HSE06 on r2SCAN geometries run on amorphous In-Ga oxide (In:Ga = 1:5), Ga atom (bonded to 5 O at 1.80 to 2.08 Å), defect-free, quenched sample 5 (remark: such values missed their lab check; a learned potential made the glass) finished: gallium-71 quadrupolar coupling C_Q = -30.5 MHz
r²SCAN run on amorphous In-Ga-Zn oxide (In:Ga:Zn = 2:3:1), Ga atom (bonded to 5 O; 3.13 Å from the defect) at interstitial H (charge -1; as a hydroxyl; nearest metals Ga at 2.3 Å, Ga at 2.4 Å, In at 2.7 Å, In at 2.8 Å and In at 3.0 Å) (remark: such values missed their lab check; a learned potential made the glass; metals trap two of the electrons, and in HSE06 such forms are almost never as stable as charge +1; includes a lasting rearrangement of the glass) finished: gallium-71 quadrupolar coupling C_Q = 10.1 MHz, electric-field-gradient (EFG) asymmetry η = 0.13
HSE06 on r2SCAN geometries run on amorphous Ga-Zn oxide (Ga:Zn = 5:1), Ga atom (with a share of the trapped electrons; neighbours O at 1.86, 1.86 and 1.91 Å; nearest metal Ga at 2.40 Å; 1.43 Å from the defect) at an O vacancy (charge 0; the missing O was bonded to 3 Ga; nearest metals Ga at 1.4 Å, Ga at 1.6 Å, Ga at 2.6 Å, Ga at 3.3 Å and Ga at 3.3 Å) (remark: such values missed their lab check; a learned potential made the glass; includes a lasting rearrangement of the glass) finished: gallium-71 quadrupolar coupling C_Q = -26.3 MHz, electric-field-gradient (EFG) asymmetry η = 0.73
LAK on r2SCAN geometries run on a-GaZnO (Ga:Zn = 2:1), Ga atom (bonded to 4 O; 3.66 Å from the defect) at an O vacancy with two H 3.4 and 5.8 Å away (charge +2; as one H on metal and a hydroxyl; the missing O was bonded to 2 Ga and 1 Zn; the metals nearest to the vacant site are Ga at 1.7 Å, Ga at 2.0 Å, Zn at 2.2 Å, Ga at 3.3 Å and Zn at 3.4 Å) (remark: such values missed their lab check; a learned potential made the glass; includes a lasting rearrangement of the glass) finished: gallium-71 quadrupolar coupling C_Q = 20.3 MHz
HSE06 on r2SCAN geometries run on amorphous 1:4:1 indium-gallium-zinc oxide, Ga atom (bonded to 4 O; 3.47 Å from the defect) at an O vacancy (charge 0; the missing O was bonded to 3 Ga; nearest metals Ga at 1.5 Å, Ga at 1.7 Å, Ga at 2.5 Å, Ga at 3.3 Å and Ga at 3.5 Å) (remark: such values missed their lab check; a learned potential made the glass) finished: gallium-71 quadrupolar coupling C_Q = 13.6 MHz
LAK on r2SCAN geometries run on amorphous In-Ga oxide (In:Ga = 1:2), Ga atom (bonded to 5 O; 3.86 Å from the defect) at an O vacancy (charge 0; the missing O was bonded to 3 Ga; nearest metals Ga at 1.5 Å, In at 2.2 Å, Ga at 2.8 Å, Ga at 2.9 Å and Ga at 3.4 Å) (remark: such values missed their lab check; a learned potential made the glass) finished: gallium-71 quadrupolar coupling C_Q = 12.9 MHz
r²SCAN run on amorphous Ga-Zn oxide (Ga:Zn = 1:1), Ga atom (bonded to 4 O; 3.14 Å from the defect) at interstitial H (charge -1; as H on metal; nearest metals Zn at 1.7 Å, Zn at 1.7 Å, Ga at 3.1 Å, Ga at 3.2 Å and Ga at 3.4 Å) (remark: such values missed their lab check; a learned potential made the glass; usually not the lowest form at this charge) finished: gallium-71 quadrupolar coupling C_Q = 18.8 MHz, electric-field-gradient (EFG) asymmetry η = 0.45